1. single GeS sheet adopting the SnS crystal structure, at -2% biaxial strain, in a form with the cell's two metals shifted opposite ways, on the polar form's lattice: DFT (r2SCAN) (remark: not checked against measurements; the gap closes away from the polar form, so it's sensitive to the k-mesh) energy relative to the polar form 258.85 meV per 4-atom cell
2. single GeSe sheet adopting the SnS crystal structure, at +4% strain along the armchair axis with the other axis held, in a form with no polar shift, on the polar form's lattice: DFT (LDA) (remark: not checked against measurements) energy relative to the polar form 89.68 meV per 4-atom cell